Simulation summary

Formula & Method & Remark & Energy of dissociation at 0 K [eV] \\
\hline
gas-phase bond cleavage in SiH$_2$I⁻ yielding SiHI + H⁻ & ωB97M-V//ωB97X-D3(BJ) & not checked against measurements & 3.89 \\